Calculated properties

Y2Mn3CoSn4 (P-4m2) by PET-OMat-S (machine-learned potential) (remark: without LO-TO splitting) => top zone-centre optical mode 237 1/cm
MgAuSb (F-43m, No. 216), +2% biaxial strain parallel to (001) by PET-OMAD-S (machine-learned potential) (remark: without LO-TO splitting) => top zone-centre optical mode 206 1/cm